| Compound | System | Functional | Remark | Result |
|---|---|---|---|---|
| Be-doped InAlP2 (P-4m2, 1.4×10²¹ cm⁻³, 12.5% of In sites substituted) | ordered alloy, periodic array of neutral dopants, at the undoped r2SCAN lattice, no spin-orbit coupling | TASK on r2SCAN geometries | the same calculation in HSE06 missed its lab check | optical effective mass along c (undoped host with as many holes in rigid bands) 0.706 m_e; optical effective mass perpendicular to c (undoped host with as many holes in rigid bands) 0.662 m_e |
| α-Ga2O3 (R-3c) with Ge on 6.25% of the Ga sites (2.6×10²¹ cm⁻³) | periodic array of neutral dopants, at the undoped r2SCAN lattice, no spin-orbit coupling | HSE06 on r2SCAN geometries | this method missed its lab check | optical effective mass along c (undoped host with as many electrons in rigid bands) 0.538 m_e; optical effective mass perpendicular to c (undoped host with as many electrons in rigid bands) 0.501 m_e |
| P6₃mc phase of ZnO with 1.39% of its zinc atoms replaced by arsenic (5.9×10²⁰ cm⁻³) | periodic array of neutral dopants, at the undoped r2SCAN lattice, site symmetry m, no spin-orbit coupling | r2SCAN | the same calculation in HSE06 missed its lab check; another form is close in energy, and other methods may prefer it | optical effective mass along c (undoped host with as many electrons in rigid bands) 0.385 m_e; optical effective mass perpendicular to c (undoped host with as many electrons in rigid bands) 0.401 m_e |
| R3m-structured InGaZnO4 with 4.9×10²⁰ Si atoms per cubic centimeter in place of 4% of its Ga atoms | crystal with Ga and Zn in separate layers, periodic array of neutral dopants, at the undoped r2SCAN lattice, no spin-orbit coupling | TASK on r2SCAN geometries | the same calculation in HSE06 missed its lab check | optical effective mass along c (undoped host with as many electrons in rigid bands) 0.376 m_e; optical effective mass perpendicular to c (undoped host with as many electrons in rigid bands) 0.366 m_e |
| InGaZnO4 (R3m) containing 3.1×10²¹ cm⁻³ of Ti_Zn defects (25% of Zn sites) | crystal with Ga and Zn in separate layers, periodic array of neutral dopants, at the undoped r2SCAN lattice, site symmetry m, no spin-orbit coupling | TASK on r2SCAN geometries | the same calculation in HSE06 missed its lab check; another form is close in energy, and other methods may prefer it; dopant states pin the Fermi level, so the carrier count is an estimate | optical effective mass along c (undoped host with as many electrons in rigid bands) 1.08 m_e; optical effective mass perpendicular to c (undoped host with as many electrons in rigid bands) 0.528 m_e |
| Cd-doped InAlP2 (P-4m2, 1.4×10²¹ cm⁻³, 12.5% of Al sites substituted) | ordered alloy, periodic array of neutral dopants, at the undoped r2SCAN lattice, no spin-orbit coupling | HSE06 on r2SCAN geometries | this method missed its lab check | optical effective mass along c (undoped host with as many holes in rigid bands) 0.690 m_e; optical effective mass perpendicular to c (undoped host with as many holes in rigid bands) 0.656 m_e |
| Mg-doped InAlP2 (P-4m2, 1.4×10²¹ cm⁻³, 12.5% of Al sites substituted) | ordered alloy, periodic array of neutral dopants, at the undoped r2SCAN lattice, no spin-orbit coupling | HSE06 on r2SCAN geometries | this method missed its lab check | optical effective mass along c (undoped host with as many holes in rigid bands) 0.690 m_e; optical effective mass perpendicular to c (undoped host with as many holes in rigid bands) 0.656 m_e |